Computed values

MACE-MPA-0 (machine-learned potential) predicts that the (010) double perovskite IrCeSr₂O₆ surface (11.7 Å thick) has a surface energy of 1.01 J/m².

PBEsol predicts that the (110) Ir₂RuW₃ surface [P4/mmm] (7.8 Å thick) has a surface energy of 3.74 J/m².

SOGGA gives the (112̄0) ZnCdMg₂O₄ surface [P3m1] (8.3 Å thick) (remark: doubtful: it includes the strain energy of another functional's geometry) a surface energy of 1.07 J/m².

HSE06 predicts that the (010) Cu₆Ag surface [Immm] (8.7 Å thick) (remark: doubtful: it includes the strain energy of another functional's geometry) has a surface energy of 1.25 J/m².

MACE-MPA-0 (machine-learned potential) gives the (110) surface of MgLaZnIn [F-43m] (10.2 Å film) a surface energy of 0.66 J/m².

HSE06 predicts that the (10-10) surface of Y3PSe2 [P-3m1] (13.8 Å film) (remark: doubtful: it includes the strain energy of another functional's geometry) has a surface energy of 1.14 J/m².

r²SCAN+D3(BJ) gives the (112̄0) WTiN₂ surface [P3m1] (6.1 Å thick) a surface energy of 1.71 J/m².

SOGGA predicts that the (11-20) surface of LiYbPb [P-6m2] (4.8 Å film) (remark: doubtful: it includes the strain energy of another functional's geometry) has a surface energy of 0.77 J/m².

HSE06 gives the (112̄0) Al₂Ga₃P₄Sb surface [R3m] (5.9 Å thick) a surface energy of 0.79 J/m².

r²SCAN+SOC predicts that the (110) CuPd₂Mg surface [Fm3̄m] (4.3 Å thick) (remark: doubtful: it includes the strain energy of another functional's geometry) has a surface energy of 1.39 J/m².

optPBE-vdW predicts that the (100) surface plane of IrSi (iridium monosilicide) [P2₁/c] (12.6 Å thick) has a surface energy of 1.69 J/m².

r2SCAN gives the (100) Ga₂NiRhSr surface [I4̄m2] (8.2 Å thick) a surface energy of 1.23 J/m².

LDA predicts that the (110) SrBaSi surface [F4̄3m] (13.6 Å thick) has a surface energy of 0.70 J/m².

HSE06 predicts that the (101̄0) Bi₂RhMg₆ surface [P6̄2m] (14.0 Å thick) (remark: doubtful: it includes the strain energy of another functional's geometry) has a surface energy of 0.44 J/m².

PET-OMat-S (machine-learned potential) gives the (100) surface of CaMgPt2Al [I-4m2] (6.1 Å film) a surface energy of 0.99 J/m².

r²SCAN+D3(BJ) gives the (112̄0) CdNa₄As₂ surface [R3̄m] (12.8 Å thick) (remark: doubtful: it includes the strain energy of another functional's geometry) a surface energy of 0.49 J/m².

PBEsol predicts that the (100) GaInNa₂Se₄ surface [I4̄] (16.8 Å thick) has a surface energy of 0.41 J/m².

optB88-vdW predicts that the (001) V₃B₃C surface [Cmcm] (7.4 Å thick) (remark: doubtful: it includes the strain energy of another functional's geometry) has a surface energy of 3.67 J/m².

PBEsol predicts that the (110) GaPtV surface [I4mm] (9.8 Å thick) has a surface energy of 1.97 J/m².

PBEsol predicts that the (112̄0) CsClF₆ surface [R3̄] (3.9 Å thick) has a surface energy of 0.07 J/m².

PBEsol predicts that the (112̄0) ZnCdMg₂Se₄ surface [P3m1] (10.4 Å thick) has a surface energy of 0.37 J/m².

PET-OMAD-S (machine-learned potential) predicts that the (110) RuV₃ surface [Fm3̄m] (4.2 Å thick) has a surface energy of 2.74 J/m².

HSE06 predicts that the (100) surface of LaGa2Al4 [Cmmm] (6.3 Å film) (remark: doubtful: it includes the strain energy of another functional's geometry) has a surface energy of 0.87 J/m².

MACE-MPA-0 (machine-learned potential) predicts that the (100) TiTbSi surface [P4/nmm] (4.0 Å thick) has a surface energy of 1.36 J/m².